Crystal; Symmetry; Case; Method; Result; measured
rock-salt LuS; Fm-3m; -; PBEsol; "lattice constant a 5.307 Å; density 9.199 g/cm³; mean distance to the nearest neighbour 2.654 Å; shortest distance between two atoms 2.654 Å"; a = 5.355 Å (NaCl type, 298 K)
ordered GaAs₀.₅Sb₀.₅; -; (112̄0) surface slab, slab thickness ca. 8 Å, Miller indices {110} referred to the underlying cubic lattice; PBEsol; "lattice constant a 7.216 Å; lattice constant b 7.223 Å; mean distance to the nearest neighbour 2.491 Å; height between the outermost atoms 7.177 Å"; -
GeBiSbTe₄; R3m; -; r2SCAN+rVV10; "lattice constant a 4.297 Å; lattice constant c 41.79 Å; density 6.810 g/cm³; mean distance to the nearest neighbour 3.008 Å; mean spacing of the layers 13.93 Å"; -
face-centered cubic Au; -; -; PBEsol; "lattice constant a 4.103 Å; density 18.93 g/cm³; mean distance to the nearest neighbour 2.902 Å; shortest distance between two atoms 2.902 Å"; a = 4.079 Å (fcc, 298 K, X-ray diffraction), density = 19.3 g/cm³ (pure)
MgCd₂S₃; Pmn2₁; Sb_S (next to 4 Cd), 8.33% Sb doping; r²SCAN; "lattice constant a 4.064 Å; lattice constant b 12.53 Å; lattice constant c 5.913 Å; mean distance from the doped site to its 4 nearest neighbours 2.750 Å; change in volume per atom 2.606 %"; -
anatase-type ZrO₂; -; -; PBE; "lattice constant a 4.027 Å; lattice constant c 10.76 Å"; -
zinc-blende Si₀.₅Sn₀.₅; -; -; PBEsol; lattice constant a 5.997 Å; -
MgZnO2; C2/m; In substituting for Zn (site 2 of 2), 1 in 6; r²SCAN; "lattice constant a 15.82 Å; lattice constant b 3.046 Å; lattice constant c 5.287 Å; mean distance from the doped site to its 6 nearest neighbours 2.213 Å; change in volume per atom 5.225 %"; -